Task: estimate the HSE result for the Zn_Fe defect (site 2 of 2) in HFeO2 in P1, #1 (1 in 16).
Answer: largest on-site spin moment 4.194 Bohr magnetons

Task: estimate the HSE result for VTi2CN2 in I4mm, #107.
Answer: near-Fermi-level density of states (DOS, window half-width ≈ 0.4 eV) 0.357 states/eV per atom

Q: What does PET-OMat-S (machine-learned potential) give for Sn3TeSeS2 in P-1, #2?
A: The polycrystalline shear modulus in the Voigt-Reuss-Hill approximation is 10.30 GPa, the Young's modulus (Voigt–Reuss–Hill average) is 26.62 GPa, the highest Gamma-point phonon wavenumber of the calculated cell is 223.0 cm^-1, the E_mix (ref. Sn3Te2S2 and Sn3Se2S2, both C2/m) is 6.418 meV per atom, the Hill-averaged Poisson ratio is 0.292 and the polycrystalline P-wave velocity is 2.637 km/s.

Q: What does GGA-PBEsol give for Cl substituting for Te (next to 4 Hg) in HgZnTe2 in P3m1 (1 in 16)?
A: The substitution energy is 0.12 eV.

Task: estimate the optPBE-vdW result for AlIr2Mg2 in Immm, #71.
Answer: near-Fermi-level density of states (DOS, window half-width ≈ 0.2 eV) 0.378 states/eV per atom

Q: What does MS0 give for the neutral V_Sc defect (site 1 of 2) in GaSc3Y2N6 in C2/m, #12 (36-atom cell) (remark: doubtful: the moment doesn't fit the electron count, so bands are partly filled on this k-mesh)?
A: The net μ_spin per cell is 2.341 Bohr magnetons and the largest on-site spin moment is 0.264 Bohr magnetons.

Task: estimate the optB88-vdW result for the neutral V_Cd defect (site 2 of 2) in SnCd4S5 in I4/mmm, #139 (50-atom cell, from the pure elements) (remark: doubtful: it includes the strain energy of another functional's geometry).
Answer: E_f 1.50 eV

Q: What does HSE06+D3(BJ) give for a 2D form of Sn2VS2Se4 in Cm, #8 (2 layers) (remark: doubtful)?
A: The EA is 5.88 eV.

Q: What does HSEsol give for Al2Fe3Ge in P63/mmc, #194?
A: The near-Fermi-level density of states (DOS, window half-width ≈ 0.4 eV) is 0.359 states/eV per atom, the spin polarisation near the Fermi level is -36.48 % and the largest on-site spin moment is 2.542 Bohr magnetons.

Q: What does OFR2 give for IrY4Si7 in Cmcm, #63 (far pair) (remark: doubtful)?
A: The near-Fermi-level density of states (DOS, window half-width ≈ 0.4 eV) is 0.350 states/eV per atom.

Q: What does mBEEF give for the (001) surface plane of MnScSi in P4/nmm, #129 (13.3 Å film) (remark: doubtful: it includes the strain energy of another functional's geometry)?
A: The surface energy σ is 1.00 J/m2.

Task: estimate the GGA-PBEsol result for the (100) surface plane of PdPtCoV in I-4m2, #119 (3.7 Å film) (remark: doubtful).
Answer: near-Fermi-level density of states (DOS, window half-width ≈ 0.2 eV) 1.345 states/eV per atom, largest on-site spin moment 1.239 Bohr magnetons and spin polarisation near the Fermi level 33.31 %

Q: What does DFT-LDA give for the (110) surface plane of Ti8C3N2 in C2/m, #12 (5.1 Å film) (remark: doubtful: it includes the strain energy of another functional's geometry)?
A: The surface energy σ is 2.77 J/m2.

Task: estimate the GGA-PBEsol result for RhKCsF6 in P3m1, #156.
Answer: V/N 17.3 A^3/atom

Q: What does r2SCAN+SOC give for L12 Cu3Au in Pm-3m, #221?
A: The near-Fermi-level density of states (DOS, window half-width ≈ 0.4 eV) is 0.284 states/eV per atom.

Q: What does MACE-MPA-0 (machine-learned potential) give for the neutral Vac_Mo defect (site 2 of 3) in VMo3S6Se2 in P3m1, #156 (36-atom cell, from the pure elements) (remark: doubtful: it includes the strain energy of another functional's geometry)?
A: The E_f is 4.55 eV.

Task: estimate the r²SCAN result for the Pb_Al defect in Al2BeSiN4 in I-42m, #121 (1 in 16).
Answer: net μ_spin per cell 1 Bohr magnetons and largest on-site spin moment 0.164 Bohr magnetons

Q: What does PET-MAD-S 1.6 (machine-learned potential) give for AlLiSe2 in I-42d, #122?
A: The E_f is -1.27 eV/atom.

Q: What does HSE give for Cu3Sr in R-3m, #166?
A: The theoretical E_g is 0.00 eV.

Q: What does PET-OMat-S (machine-learned potential) give for the (100) surface plane of B11 AuTi (5.0 Å film)?
A: The surface energy σ is 1.73 J/m2.

Q: What does GGA-PBEsol give for the (100) surface plane of Ru2SrGe2 in I4/mmm, #139 (4.3 Å film)?
A: The surface energy σ is 1.71 J/m2.

Task: estimate the SCAN+rVV10 result for the (11-20) surface plane of Sc2PAs in R-3m, #166 (9.4 Å film) (remark: doubtful: it includes the strain energy of another functional's geometry).
Answer: surface energy σ 1.75 J/m2

Task: estimate the optB86b-vdW result for the (110) surface plane of Rh2SrSiGe in P4/nmm, #129 (8.5 Å film).
Answer: near-Fermi-level density of states (DOS, window half-width ≈ 0.2 eV) 0.511 states/eV per atom

Task: estimate the HSE result for Ga3Zn3Hf in R-3m, #166.
Answer: V/N 18.2 A^3/atom